First-principles data

| formula | system | theory | remark | I–Si bond length [angstrom] | vertical offset Δz from the highest non-H atom of the pre-adsorption surface [angstrom] |
|---|---|---|---|---|---|
| Si(100)-(2×1) with the dangling bond of every dimer atom saturated by one F | I atom (in H2ISi; bonded to Si) of reacted SiH2I2 (split into FH2ISi (with F from the slab, with no bond to the surface) and I (on Si)), adsorbed at a surface density of 0.85 × 10¹⁴ per cm² | r²SCAN+rVV10 | other products may be lower | 2.43 | 1.6 |